Calculations on Cd3 Mg2 S1 Te4 (space group Cm) with DFT (PBE) yield an a-axis lattice constant of 15.06 Å, a lattice parameter b of 4.539 Å, a lattice parameter c of 11.13 Å, a theoretical density of 4.675 g/cm^3, a ⟨d_NN⟩ of 2.718 Å and a β (conventional cell) of 119.9 deg.

Calculations on Al1 O3 Sc1 (space group C2/m) (-2.25% (001) biaxial strain, out-of-plane dimension fixed) with DFT (PBE) yield an orientationally averaged effective hole mass (harmonic average) of 2.066 mₑ, an E(ε) − E(0) of 15.43 meV atom⁻¹ and an average in-plane stress (tensile positive) of -10.56 GPa.

With DFT-LDA, we obtain for Cd2 S1 Se1 (space group P4/mmm) (2 GPa) a mean Fermi speed of 3.999 10⁵ m/s.

Calculations on As1 Ge1 P1 Zn1 (space group R3m) ((0001)-plane biaxial strain: -1%) with vdW-DF-cx yield an electronic density of states near the Fermi level (within about 0.2 eV) of 0.223 states/eV per atom and a mean Fermi speed of 4.546 10⁵ m/s.